According to r2SCAN, a (1 0 -1)-oriented Sc2Hf3Ge4 surface [P21/c] has an E_surf of 1.69 J m⁻².

According to r2SCAN, the (102) surface of V12CrSi3 [Pmmm] has an E_surf of 2.74 J m⁻².

At the r2SCAN level, a (1 -1 0)-oriented TaBr4Cl surface [P-1] shows an E_surf of 0.03 J m⁻².

At the r2SCAN+rVV10 level, a (1 1 0)-oriented Li4Ba3As4 surface [Immm] shows an E_surf of 0.67 J m⁻².

At the r2SCAN level, a (10-12)-oriented CaCd7O8 surface [P-6m2] shows an E_surf of 0.96 J m⁻².

According to r2SCAN, a (1 3 1)-oriented Nb5Sn surface [Cmmm] has an E_surf of 1.98 J m⁻².

At the r2SCAN level, a (2 0 1)-oriented SrCaTl surface [Pnma] shows an E_surf of 0.57 J m⁻².

According to r2SCAN, a (0 1 0)-oriented Zr3TiGe4O12 surface [Pm] has an E_surf of 0.66 J m⁻².

At the r2SCAN level, a (0 2 1)-oriented Zr3O surface [Cmmm] shows an E_surf of 1.90 J m⁻².

According to r2SCAN, a (1 1 0)-oriented Ba3LaAu4 surface [P4/mmm] has an E_surf of 0.55 J m⁻².

According to r2SCAN+rVV10, a (1 1 0)-oriented Y3AuO surface [Pnma] has an E_surf of 1.52 J m⁻².

According to r2SCAN, a (1 0 0)-oriented Fe5Ga2Si surface [C2/m] has an E_surf of 1.55 J m⁻².

According to r2SCAN, a (01-18)-oriented Hf3TaC4 surface [R-3m] has an E_surf of 1.76 J m⁻².

At the r2SCAN level, a (10-12)-oriented CaIr2O6 surface [P-31m] (remark: perhaps lowered by a distortion) shows an E_surf of 0.91 J m⁻².

According to r2SCAN+rVV10, a (1 1 1)-oriented Li2Pd3Au7 surface [Fmmm] has an E_surf of 1.39 J m⁻².

According to r2SCAN, a (1 1 0)-oriented antiperovskite La3SnN surface has an E_surf of 0.92 J m⁻².